Task: estimate the LAK with a full core hole on r2SCAN geometries result for an O atom (of a hydroxyl; neighbours Ga at 1.92 Å (which has 5 O), Zn at 2.09 Å (4 O), Zn at 2.13 Å (4 O); H at 0.979 Å; 0.98 Å from the defect) at interstitial H (charge +1; as a hydroxyl; nearest metals Zn at 2.4 Å, Zn at 2.4 Å, Zn at 2.4 Å, Ga at 2.4 Å and In at 2.7 Å) in reduced-density amorphous InGaZnO₄ (ρ = 5.53 g cm⁻³) (1 eV broadening, energy scale calibrated to ZnO's measured peak) (remark: not checked against measurements; a learned potential made the glass).
Answer: oxygen K-edge photoabsorption cross section at peak 1 of 2 1.47 Mb and O K-edge absorption cross section at the 2nd of 2 peaks 1.42 Mb